tetragonal BeMnS₂ (space group I4̄2d, No. 122), under an applied pressure of 3 GPa; HSE06; CBM effective mass 0.81 m_e
CdTiSi2O7 (space group C2); v2-sregTM (remark: doubtful); CBM effective mass 2.18 m_e
tetragonal Ag₃CuS₂ (space group I4₁/a, No. 88), under biaxial strain of +1.6% in the (001) plane, other dimensions fixed; mTASK (remark: doubtful: the result may have an error that comes from the set-up or the analysis); CBM effective mass 0.41 m_e
monoclinic Al₂SeSCl₂ (space group Pm, No. 6); rev-vdW-DF2; CBM effective mass 0.31 m_e